Computed values

TiOF (R-3m), +1% biaxial strain in the (0001) plane by PBEsol → atomic volume 10 Å³ per atom
B2 WMo (Pm-3m) by PBE → atomic volume 16 Å³ per atom
Ge5Si3 (Cm), -4.5% biaxial strain in the (001) plane by Tersoff (force field) → atomic volume 20 Å³ per atom
SSnTe (F-43m) by PBE → atomic volume 30 Å³ per atom
In3GaSe4 (P3m1), -1% biaxial strain in the (0001) plane by PBE+D3(BJ) → atomic volume 28 Å³ per atom
CaNa5P3Sr (I-4m2) by PBE → atomic volume 26 Å³ per atom
AgCrSeTe (R3m), -3% biaxial strain in the (0001) plane by PBEsol → atomic volume 26 Å³ per atom
L10 FePd (P4/mmm) by WC → atomic volume 13 Å³ per atom